Crystal & Case & Method & Remark & Result \\
\hline
InGaZnO$_4$ with an amorphous structure & O atom (neighbours Ga at 1.86 Å (which has 4 O), Zn at 1.91 Å (4 O), Ga at 1.93 Å (5 O); 2.43 Å from the defect) at interstitial H (charge 0; as H on metal; nearest metals Zn at 1.8 Å, Zn at 2.4 Å, Ga at 2.4 Å, In at 2.5 Å and In at 2.9 Å) & r2SCAN & a learned potential made the glass; this form is never the stable one in HSE06 & s contribution to the local spin moment in the PAW sphere 0.003 electrons; on-site p spin magnetisation within the PAW radius 0.080 electrons \\
amorphous InGaZnO_x (In/Ga/Zn molar ratio 1/3/2) & O atom (neighbours Ga at 1.84 Å (which has 3 O), Ga at 2.04 Å (4 O), Zn at 2.11 Å (5 O), In at 2.34 Å (5 O); 2.87 Å from the defect) at an O vacancy (charge +1; the missing O was bonded to 2 Ga and 1 Zn; nearest metals Ga at 1.8 Å, Ga at 1.8 Å, Zn at 2.1 Å, Ga at 2.9 Å and Zn at 3.5 Å) & HSE06 on r²SCAN geometries & a learned potential made the glass; this form is never the stable one in HSE06 & s contribution to the local spin moment in the PAW sphere 0.004 electrons; on-site p spin magnetisation within the PAW radius 0.057 electrons \\
amorphous Ga2O3 & O atom (neighbours Ga at 1.88 Å (which has 5 O), Ga at 1.94 Å (5 O), Ga at 2.00 Å (4 O), Ga at 2.22 Å (5 O); 2.22 Å from the defect) at an O vacancy (charge +1; the missing O was bonded to 3 Ga; nearest metals Ga at 1.7 Å, Ga at 1.9 Å, Ga at 2.4 Å, Ga at 3.3 Å and Ga at 3.6 Å) & LAK on r²SCAN geometries & a learned potential made the glass; this form is never the stable one in HSE06 & s contribution to the local spin moment in the PAW sphere 0.009 electrons; on-site p spin magnetisation within the PAW radius 0.053 electrons \\
amorphous InGaZnO_x (In/Ga/Zn molar ratio 1/1/2) & Zn atom (neighbours O at 1.86, 1.87 and 1.99 Å; nearest metal In at 2.70 Å; 2.47 Å from the defect) at an O vacancy holding one H (charge 0; as H on metal; the missing O was bonded to 1 In, 1 Ga and 2 Zn; nearest metals Ga at 1.8 Å, Zn at 2.3 Å, In at 2.5 Å, Zn at 2.5 Å and Ga at 3.4 Å) & HSE06 on r²SCAN geometries & a learned potential made the glass; this form is never the stable one in HSE06 & s contribution to the local spin moment in the PAW sphere 0.003 electrons; on-site p spin magnetisation within the PAW radius 0.023 electrons; on-site d spin population (PAW sphere) 0.030 electrons \\
a-In-Ga-O (cation ratio In:Ga = 1:5) & In atom (neighbours O at 2.08, 2.09, 2.10, 2.31, 2.44 and 2.61 Å; nearest metal Ga at 3.11 Å; 6.82 Å from the defect) at an O vacancy holding one H (charge 0; as H on metal; the missing O was bonded to 3 Ga; nearest metals Ga at 1.6 Å, Ga at 1.9 Å, Ga at 2.3 Å, Ga at 3.4 Å and Ga at 3.6 Å) & r2SCAN & a learned potential made the glass; this form is never the stable one in HSE06 & s contribution to the local spin moment in the PAW sphere 0.002 electrons; on-site p spin magnetisation within the PAW radius 0.001 electrons; on-site d spin population (PAW sphere) 0.001 electrons \\
a-Ga-Zn-O (cation ratio Ga:Zn = 1:1) & Ga atom (neighbours O at 1.87, 1.92, 1.99 and 2.21 Å; nearest metal Ga at 2.89 Å; 1.8 Å from the defect) with the most spin in its sphere at an O vacancy (charge +1; the missing O was bonded to 2 Ga and 1 Zn; nearest metals Ga at 1.8 Å, Zn at 2.0 Å, Ga at 2.7 Å, Ga at 3.5 Å and Ga at 3.6 Å) & LAK on r²SCAN geometries & a learned potential made the glass; this form is never the stable one in HSE06 & s contribution to the local spin moment in the PAW sphere 0.138 electrons; on-site p spin magnetisation within the PAW radius 0.111 electrons; on-site d spin population (PAW sphere) 0.001 electrons \\
amorphous Ga-Zn oxide (Ga:Zn = 2:1) & Ga atom (neighbours O at 1.80, 1.80 and 1.92 Å; nearest metal Ga at 2.80 Å; 1.65 Å from the defect) with the most spin in its sphere at an O vacancy holding one H (charge 0; as H on metal; the missing O was bonded to 2 Ga and 1 Zn; nearest metals Ga at 1.6 Å, Ga at 1.8 Å, Zn at 2.1 Å, Ga at 3.2 Å and Ga at 3.3 Å) & HSE06 on r²SCAN geometries & a learned potential made the glass; this form is never the stable one in HSE06 & s contribution to the local spin moment in the PAW sphere 0.058 electrons; on-site p spin magnetisation within the PAW radius 0.099 electrons; on-site d spin population (PAW sphere) 0.016 electrons \\
a-In-Zn-O (cation ratio In:Zn = 5:1) & O atom (neighbours In at 2.18 Å (which has 5 O), In at 2.19 Å (6 O), In at 2.25 Å (5 O), In at 2.42 Å (6 O); 3.49 Å from the defect) at an O vacancy (charge +1; the missing O was bonded to 1 In and 2 Zn; nearest metals Zn at 1.8 Å, In at 2.0 Å, Zn at 2.3 Å, In at 3.1 Å and In at 3.6 Å) & r2SCAN & a learned potential made the glass; it may ionize in a larger cell; this form is never the stable one in HSE06 & s contribution to the local spin moment in the PAW sphere 0.004 electrons; on-site p spin magnetisation within the PAW radius 0.050 electrons \\